Calculated properties

crystal; space group; system; observed; functional; remark; result
Cd3HgMgSe5; Cm; -; -; DFT-r2SCAN; -; cell volume per atom 28.4 Å^3/atom
YbGePI; R3m; free-standing 2D crystal, 1 layer; -; rev-vdW-DF2; 4f levels left out; calculated band-gap energy 1.12 eV
CaF2-type CoSi2; -; (1 1 1) surface, 15.3 Å film; -; DFT-PBE; doubtful: it includes the strain energy of another functional's geometry; surface energy 1.46 J m⁻²
ordered InSb0.25P0.75; P-43m; neutral P on the Sb site, 32-atom cell; -; DFT-r2SCAN; -; "mean radial shift ⟨Δr⟩ of the defect's first neighbours (negative if inward) -0.183 Å; max. displacement of host atoms 0.183 Å"
Nb3Se2S4; P1; sheet, 2 layers; -; PBE+D3(BJ); -; E_vac − EF 5.86 eV
Sn5S3Se7; Cm; -; -; PBE+D3(BJ); -; cell volume per atom 24.7 Å^3/atom
ordered Cd0.5Zn0.5Se; P3m1; (11-20) surface, 6.2 Å film; -; DFT-r2SCAN; -; electron affinity χ 3.74 eV
ordered W0.5Mo0.5Te2; Pm; free-standing 2D crystal, 2 layers; -; PBE+D3(BJ); -; cleavage energy Ecl 0.60 J m⁻²
NbC; F-43m; -; -; TPSS; -; density of states within about 0.4 eV of the Fermi energy 0.487 states/eV per atom
tetragonal BaO2; I4/mmm; (001) surface, 3.5 Å film; -; HSE06@PBE; -; calculated band-gap energy 4.42 eV
AlInO3; R3c; -; -; DFT-PBE; doubtful: it includes the strain energy of another functional's geometry; formation enthalpy -2.17 eV per atom
NbSbO5; Cc; neutral Nb monovacancy, 28-atom cell; -; AM05; -; "total magnetic moment per cell 5 μ_B; highest spin magnetic moment among all atomic sites 1.171 μ_B"
ZrTa2C3; Pmmm; neutral C interstitial, 24-atom cell, from the pure elements; -; PET-OMAD-S (machine-learned potential); -; E_form 4.35 eV
AlNi; -; (110)-oriented film, about 10 Å thick; -; DFT-r2SCAN; -; E_vac − EF 4.86 eV
TiCo6Si6; P6/mmm; -; -; DFT (LDA); doubtful: it includes the strain energy of another functional's geometry; formation enthalpy -0.70 eV per atom
Cs2PdHgI5Cl; Fmm2; -; -; HSE06@PBE; -; calculated band-gap energy 1.78 eV
GaN; -; (10-10) surface, 8.3 Å film; bulk GaN (P63mc): band gap 3.4 eV (bulk); HSE06@PBE; -; calculated band-gap energy 2.86 eV
ordered WTe1.5S0.5; Cm; -; -; DFT (LDA); -; electron effective mass m* 0.62 m0
A15 Zr3Sn; -; Ge dopant on a Sn site, 25% Ge; -; DFT-r2SCAN; -; "a-axis lattice constant 5.598 Å; average distance from the dopant site to its 12 nearest neighbors 3.050 Å; relative change in mean atomic volume -2.032 %"
dhcp Al; -; (0001) surface, 7.0 Å film; bulk Al (Fm-3m): band gap 0 eV (a metal, no gap); PW91; -; calculated band-gap energy 0.00 eV
hcp Pb; P6_3/mmc; (10-10) surface, 9.0 Å film; -; rev-vdW-DF2; -; density of states within about 0.2 eV of the Fermi energy 0.651 states/eV per atom
antifluorite Na2S; -; (1 1 0) surface, 11.6 Å film; -; DFT-PBE; -; surface energy 0.39 J m⁻²
MoIr; P-6m2; -; -; DFT (LDA); -; "density of states within about 0.2 eV of the Fermi energy 0.760 states/eV per atom; average Fermi velocity 5.906 10⁵ m/s"
ordered GeS0.5Se0.5; P2_1/m; free-standing 2D crystal, 4 layers; -; DFT-r2SCAN; -; electron affinity χ 3.59 eV
orthorhombic CrVO4; -; (1 1 0) surface, 4.6 Å film; -; DFT-PBEsol; -; highest spin magnetic moment among all atomic sites 2.207 μ_B
TiNbAl6; C2/m; neutral Al monovacancy (next to 8 Al, 3 Nb and 1 Ti), 24-atom cell, from the pure elements; -; PET-OMAD-S (machine-learned potential); -; E_form 2.36 eV
Mg2SnO2Se2; Cm; -; -; DFT-PBE; doubtful: it includes the strain energy of another functional's geometry; formation enthalpy -1.37 eV per atom
CuHgSBr; Pmma; -; -; HSEsol; -; "calculated widest DOS gap near the Fermi level EF 1.544 eV; calculated energy of the lowest unoccupied state relative to the highest occupied state 1.544 eV"
MnZnO2; P1; neutral O monovacancy (site 3 of 4), 32-atom cell; -; DFT-r2SCAN; -; "total magnetic moment per cell 0.000 μ_B; highest spin magnetic moment among all atomic sites 3.940 μ_B"
Mn3Co2Ni7; P2/m; -; -; DFT-r2SCAN; -; Mn–neighbour distance averaged over the 12 closest atoms 2.523 Å
Al2AsSb; R3m; (11-20) surface, 6.3 Å film; -; PBE+D3; doubtful: the gap is so narrow that the bands may be crossed or inverted; calculated smallest direct gap 0.157 eV
Mg3SSe2; I-4m2; (1 0 0) surface, 8.3 Å film; -; DFT-PBEsol; -; IP 6.28 eV